Simulation summary

formula; space group; case; functional; remark; result
V_N + F near the Si3N4/Si(001) interface; -; depth in a-Si3N4 = 2.1 Å, relative to interface 1; HSE; one site in one model; "net spin moment (charge state -1) 1 μB; length of the F atom's shortest bond, to Si (charge state -1) 1.615 Å; intrinsic atomic orbital (IAO) charge of the F atom (charge state -1) -0.53 e; largest Hirshfeld spin of one atom, on Si (charge state -1) 0.54 μB"
Si (silicon); -; Au_Si–B_Si pair, μ_tot(q = 0) = 2 μB, μ_tot(q = -1) = 3 μB; r²SCAN; "the spin is unsure; the pair isn't bound at some charges; this method missed its lab check"; "transition level above valence band (0/-1) 0.42 eV; transition level below conduction band (0/-1) 0.36 eV"
interstitial F near the a-Al2O3/a-InGaZn4O7 interface; -; host a-Al2O3, depth from interface 1: 5.3 Å, bonded neighbors: 2 Al at q = +1, 1 Al at q = -1; HSE; "one site in one model; a metastable level; the glass itself may hold the carrier; includes a wider rearrangement of the stack; involves a charge at which the stack's own anions bond to each other; this method missed its lab check"; "transition level above valence band of amorphous InGaZn4O7 (+1/0) 0.99 eV; transition level below conduction band of amorphous InGaZn4O7 (+1/0) 1.48 eV; transition level above valence band of amorphous Al2O3 (+1/0) 1.14 eV; transition level below conduction band of amorphous Al2O3 (+1/0) 4.30 eV"
ZnO (zinc oxide); -; N_O–V_Zn pair, charge +1, C1 symmetry, local vibrational mode: the highest of 3, mainly a stretch of O-N; PBEsol at r²SCAN's lattice; "its lab check passed, but had no case like this; the defect's name may not fit its relaxed structure"; harmonic wavenumber 1436 cm-1
Al8SbAs7; F-43m; Nb on Al's site, an ordered alloy, on the 16e site with 4 As neighbours at a mean 2.48 Å, in the growth that favours it most, with chemical potentials relative to the elements of -0.73 eV for Nb and -0.4 eV for Al; r²SCAN with HSE06 band edges; not checked against measurements; "formation energy with Fermi level at valence band top (charge +2) 1.78 eV; formation energy with Fermi level at valence band top (charge +1) 1.83 eV; formation energy with Fermi level at valence band top (charge 0) 2.31 eV; formation energy with Fermi level at valence band top (charge -1) 4.25 eV; formation energy with Fermi level in mid gap 2.31 eV"
AlN (aluminum nitride); -; Co_Al, charge +1, spin 5/2, about C3v symmetry, nucleus: Al with 4 N at 1.88 to 1.92 Å, 3.13 Å from the atom with the most spin, mean of 6 alike; r²SCAN on HSE06 geometries; -; "quadrupole coupling eQVzz/h of ²⁷Al 3.70 MHz; net spin on the atom (in its Voronoi cell) 0.013 electrons"
α-alumina; -; C_Al–Si_Al pair, charge -1, spin 1/2, about C1 symmetry, nucleus: Si with 3 O at 1.61 to 1.63 Å and 1 C at 1.79 Å, part of the defect, 1.79 Å from the atom with the most spin; DD-PBE0 on HSE06 geometries; -; net spin on the atom (in its Voronoi cell) 0.005 electrons
gaseous V(NHMe)4; -; name: tetrakis(methylamido)vanadium; G0W0@ωB97X-D3(BJ)//ωB97X-D3(BJ); not checked against measurements; "binding energy of occupied level 1 (counted from the highest, with levels of like energy grouped) 7.4 eV; binding energy of occupied level 2 (counted from the highest, with levels of like energy grouped) 8.1 eV; binding energy of occupied level 3 (counted from the highest, with levels of like energy grouped) 8.3 eV; binding energy of occupied level 4 (counted from the highest, with levels of like energy grouped) 8.7 eV; binding energy of occupied level 5 (counted from the highest, with levels of like energy grouped) 9.4 eV; binding energy of occupied level 6 (counted from the highest, with levels of like energy grouped) 11.4 eV"
In-Zn-O in the amorphous phase (In:Zn at. ratio 5:1); -; In atom (bonded to 6 O at 2.07 to 2.40 Å), pristine, quenched model 5; LAK on r²SCAN geometries; "such values missed their lab check, which had only other elements; a learned potential made the glass"; quadrupole coupling C_Q of ¹¹⁵In -313 MHz
adsorbate-free Si0.25Ge0.75(001)-2×1; -; "band of the Si-Si stretch of SiH2 bonded to C and Si (mixed with the motion of the slab's own bonds; one mode per cell) at the reacting site after the step SiH3CH3(g) → SiH2CH3* + H* (at the two atoms of one dimer (bare Si and bare Si)), cell covering 2.5 square nanometres"; GGA-PBEsol; "not checked against measurements; the product may have lower forms; rough, from few k-points"; infrared intensity (per cell, summed over both in-plane directions) 0.6 km/mol
bare (110) face of InP; -; "In atom (in C2H6In; bonded to 2 C, and to 2 P of the surface) of the adsorbed product of the step InMe3 → InMe2* + Me*, coverage 0.68 × 10¹⁴ cm⁻²"; r²SCAN on r²SCAN+rVV10 geometries; the product may have lower forms; "Bader charge of In (ground state) 1.14 e; Bader charge of In (with the core hole, counting its charge) 1.36 e; adsorbate's gain of Bader electrons with the core hole (which overstates the charge transfer) 0.50"
otherwise H-covered Ge(110); -; band of the Ge-H stretch of GeH bonded to three Ge (one mode per cell) beside the reacting site before the step SiH4(g) → SiH3* + H* (at two bonded surface atoms (bare Ge and bare Ge)), 1.4 nm² cell; GGA-PBEsol; not checked against measurements; infrared intensity (per cell, field normal to the surface) 14 km/mol
a-In–Ga–Zn–O with cation ratio In:Ga:Zn = 1:1:4; -; "O atom (bonded to 1 Ga and 2 Zn; 2.66 Å from the defect) at an O vacancy holding two H (charge +2; as one H on metal and a hydroxyl; the missing O was bonded to 2 In and 2 Zn; nearest metals In at 1.9 Å, Zn at 2.1 Å, Zn at 2.2 Å, Ga at 3.1 Å and In at 3.2 Å)"; LAK on r²SCAN geometries; "such values missed their lab check; a learned potential made the glass"; quadrupole coupling C_Q of ¹⁷O 4.23 MHz
α-quartz SiO2; P3221; As on Si's site next to Ga on Si's site, charge +1, spin 1/2, about C1 symmetry, nucleus: As with 4 O at 1.65 to 1.68 Å, part of the defect, 4.39 Å from the atom with the most spin; r²SCAN on HSE06 geometries; HSE06, which gave the structure, may spread the hole too far; "quadrupole coupling eQVzz/h of ⁷⁵As -38.7 MHz; net spin on the atom (in its Voronoi cell) 0.000 electrons"
initially clean W(110) after adsorption of 7.1 Br atoms per nm²; -; simulation cell with a 0.85 nm² cross-section parallel to the surface; r²SCAN+rVV10; -; "mean Bader charge before the modification (surface W bonded to 1 Br of the added atoms) -0.07 e; mean Bader charge after the modification (surface W bonded to 1 Br of the added atoms) 0.18 e; mean length of the intact back bonds to W before the modification (surface W bonded to 1 Br of the added atoms) 2.717 Å; mean length of the intact back bonds to W after the modification (surface W bonded to 1 Br of the added atoms) 2.709 Å"
rutile titanium dioxide; P42/mnm, #136; Co_Ti, μ_tot(q = -1) = 4 μB, μ_tot(q = -2) = 3 μB; HSE; "the spin is unsure; depends on the cell's size; such barriers missed their lab check, and real ones can be far lower"; "classical capture barrier from the configuration-coordinate curves (electron capture at charge -1) 0.62 eV; Marcus capture barrier (electron capture at charge -1) 0.52 eV"
β-ZrF4(100) with one ZrF4 adunit; -; reaction Zr* + 4 F* + 4 CH3COOH(g) → Zr(CH3COO)4(g) + 4 HF(g) at the added Zr atom (originally bonded to 6 F), simulation cell with a 1.54 nm² cross-section parallel to the surface; HSE06-D3(BJ)//r²SCAN+rVV10; r2SCAN+rVV10 missed its lab check on which materials etch; overall reaction energy per atom removed 2.14 eV
a-In–Ga–Zn–O with cation ratio In:Ga:Zn = 5:1:3; -; "O atom (neighbours Zn at 2.00 Å (which has 4 O), In at 2.11 Å (5 O), Zn at 2.15 Å (4 O), In at 2.22 Å (5 O); 3.76 Å from the defect) at an O vacancy holding one H (charge -1; as H on metal; the missing O was bonded to 2 In and 2 Zn; nearest metals In at 1.6 Å, In at 2.0 Å, Zn at 2.1 Å, Zn at 3.2 Å and Zn at 3.5 Å)"; HSE06 on r²SCAN geometries; "such values missed their lab check; a learned potential made the glass; metals trap two of the electrons, and in HSE06 such forms are almost never as stable as charge +1"; "quadrupole coupling C_Q of ¹⁷O 2.88 MHz; field-gradient asymmetry η 0.88"
gaseous SiHMe(OEt)2; -; name: diethoxy(methyl)silane (DEMS); binary-encounter-Bethe (BEB) theory on G0W0 levels//ωB97X-D3(BJ); not checked against measurements; "total electron-impact ionization cross section at 12 eV 0.316 Å²; total electron-impact ionization cross section at 15 eV 2.07 Å²; total electron-impact ionization cross section at 20 eV 6.79 Å²; total electron-impact ionization cross section at 30 eV 14.0 Å²; total electron-impact ionization cross section at 50 eV 20.0 Å²; total electron-impact ionization cross section at 70 eV 21.5 Å²"
silicon-rich amorphous SiN:H network in which H makes up 13% of the atoms (Si52N56H16 cell); -; reaction Si-Si + NH3 → Si-NH2 + H-Si of one molecule with one Si-Si bond, at one 2.43 Å bond picked for a low transition state, with the attacked Si bonded to 3 N and 1 Si, and the leaving Si to 1 H, 2 N and 1 Si at angles of 106°, 110° and 117° to the bond, with the molecule beside it, before it reacts; r²SCAN+rVV10; the glass is a bond-switching model; "Bader charge of the attacked Si 2.23 e; Bader charge of the leaving Si 2.25 e; Bader charge of the molecule's N -1.27 e; Bader charge of the transferred H 0.42 e"
interstitial H near the interface of pseudomorphic Si on Si0.75Ge0.25(001); -; 6.8 Å into Si, measured from interface 1, 2 Si bonds (q = +1), 1 Si bonds (q = -1); HISS; "one site in one model; its depth differs with its charge; the same calculation in HSE06 missed its lab check"; effective correlation energy U (charge 0) -0.22 eV
hexagonal MoP (molybdenum phosphide); P-6m2, #187; vacancy-mediated Pd diffusion, on the Mo sublattice, in a pair with one Mo vacancy; RPBE on r²SCAN geometries; "the same calculation in r2SCAN missed its lab check; a structure wasn't relaxed in its final electronic state; an upper bound"; activation energy of diffusion at a fixed vacancy concentration 3.53 eV
baddeleyite-type hafnium oxide; -; Ba_Hf–Cu_i pair, charge +1, spin 1, about C1 symmetry, nucleus: O with 1 Cu at 1.93 Å and 3 Hf at 2.12 to 2.19 Å, 1.93 Å from the atom with the most spin; HSE; -; net p spin on the atom (in its PAW sphere) 0.083 electrons
interstitial H in amorphous In-W-Zn oxide (In:W:Zn = 3:1:2); -; 155-atom sample no. 6; HSE06 (relaxed in HSE06); "a learned potential made the glass; not checked against measurements; the RPA puts such levels lower in energy; corrected for the glass's own relaxation"; "transition level below conduction band (+1/-1, between each charge's most stable site, counting only the hydride at -1) -0.12 eV; transition level below conduction band (+1/-1, between each charge's most stable site) 0.33 eV"